First-principles data

formula & space group & system & theory & remark & result \\
\hline
AgCd2GaS2Se2 & Cm & Cl substituting for Se (next to 3 Cd and 1 Ga), 1 in 8 & PBEsol & - & calculated gap between filled and empty levels 0.000 eV \\
InGaAsSb & Cm & - & HSE06 & - & calculated gap between filled and empty levels 0.174 eV \\
ordered In0.625Ga0.375Se & Pm & Sb incorporated on the Se sublattice (site 8 of 8), 1 of 16 replaced & rVV10 & - & calculated gap between filled and empty levels 0.000 eV \\
In4NAs3 & P-4m2 & neutral N interstitial, 32-atom cell & HSE06 & doubtful: the moment doesn't fit the electron count, so bands are partly filled on this k-mesh & calculated gap between filled and empty levels 0.000 eV; net spin moment of the cell 1.25 μB; largest spin moment on one atom 0.296 μB \\
1T-platinum disulphide & - & vanadium incorporated on the Pt sublattice, 11.1% V doping & LDA & - & calculated gap between filled and empty levels 0.000 eV \\
Pb3SSe3Sn & Pmm2 & Cl incorporated on the Se sublattice (site 2 of 3), 1 of 12 replaced & PBEsol & - & calculated gap between filled and empty levels 0.000 eV \\
roquesite (copper indium disulfide) & - & - & LDA & - & calculated gap between filled and empty levels 0.024 eV \\
α-cristobalite GeO2 & P41212 & H substituting for O, 1 in 16 & DD-r²SCANH & - & calculated gap between filled and empty levels 3.395 eV; net spin moment of the cell 1 μB; largest spin moment on one atom 0.124 μB \\
scheelite-type barium molybdate(VI) & I41/a & Zr incorporated on the Mo sublattice, 1 of 4 replaced & DD-RSH-CAM & - & calculated gap between filled and empty levels 4.630 eV; net spin moment of the cell 2 μB; largest spin moment on one atom 0.872 μB \\
strontium cobalt tantalum oxide Sr2CoTaO6 & Fm-3m & Mn incorporated on the Co sublattice, 1 of 4 replaced & HSE06 & doubtful: the cells may be in different spin or electronic states, so their differences needn't come from the stated change & calculated gap between filled and empty levels 0.000 eV \\
CdCu2GeSe3Te & Cm & S incorporated on the Te sublattice, 1 of 4 replaced & PBEsol & - & calculated gap between filled and empty levels 0.022 eV \\
Al5As4In2Sb3 & Cm & neutral As vacancy (site 4 of 4), 42-atom simulation cell & rMS-RPBEl & - & calculated gap between filled and empty levels 0.000 eV \\
ordered In0.625Al0.375P0.375As0.625 & Pm & neutral P vacancy (next to 1 Al and 3 In), 32-atom simulation cell & r²SCAN+D3(BJ)-ATM & - & calculated gap between filled and empty levels 0.000 eV \\
Pb7S2Se5 & C2/m & - & PBEsol & - & calculated gap between filled and empty levels 0.151 eV; calculated widest gap near the Fermi level 0.380 eV \\
Al2As6Ga5Sb & R3m & - & SCAN+rVV10 & - & calculated gap between filled and empty levels 0.031 eV \\
ordered In0.25Ga0.75As0.375Sb0.625 & Fmm2 & neutral Sb self-interstitial, 32-atom simulation cell & HSE06 & - & calculated gap between filled and empty levels 0.000 eV \\